Calculated properties

We ran DFT-PBEsol on monoclinic Ga<sub>2</sub>S<sub>3</sub> and found that its median optical transition energy is 5.745 eV. When the Mo<sub>Hf</sub> defect (next to 3 C and 3 N) in Hf<sub>2</sub>ZrC<sub>2</sub>N (P3m1) (1 in 8) is calculated with DFT-HSE06, the density of electronic states g(E) within roughly 0.4 eV on either side of the Fermi level is 0.205 states/eV per atom. We ran DFT-PBEsol on Cd<sub>2</sub>ZnSSe<sub>2</sub> (Cmc2<sub>1</sub>) and found that its formation energy is -0.6 eV/atom. When the O<sub>N</sub> defect (next to 3 Cr and 3 Ti) in CrTi<sub>2</sub>ZrN<sub>4</sub> (R3m) (1 in 16) is calculated with DFT-r2SCAN, the density of electronic states g(E) within roughly 0.4 eV on either side of the Fermi level is 0.335 states/eV per atom, the spin polarization around the Fermi energy is -5.20 %, the net spin magnetic moment per cell is 8.938 Bohr magnetons and the largest atomic spin magnetic moment is 2.385 Bohr magnetons.